Calculations on GeSi8C [R3m] (on the lattice of SnSi8C) with SCAN (remark: doubtful) yield a DOS near E_F (about ±0.2 eV) of 0.042 states/eV per atom.
Calculations on BiSb [R3m] with PET-MAD-S 1.6 (machine-learned potential) yield a modulus of rigidity (Hill average) of 20.13 GPa, a Young's modulus E in the Hill approximation of 49.72 GPa, an elastic stiffness coefficient c11 of 79.00 GPa, an elastic stiffness coefficient c12 of 17.97 GPa, an elastic stiffness coefficient c13 of 19.58 GPa and an elastic stiffness coefficient c33 of 32.81 GPa.
With M06-SX, we obtain for AuSbS2 [Pnma] a calculated lowest direct bandgap of 1.679 eV and a median optical transition energy of 4.247 eV.
With PBEsol, we obtain for ZrRuCo4 [F-43m] an a of 6.685 Å, a crystal density of 9.518 g/cm^3, a nearest-neighbor distance averaged over all atoms of 2.494 Å, a shortest Co–neighbor distance in the first coordination shell of 2.356 Å and a maximum distance from Co to its first-shell neighbors of 2.371 Å.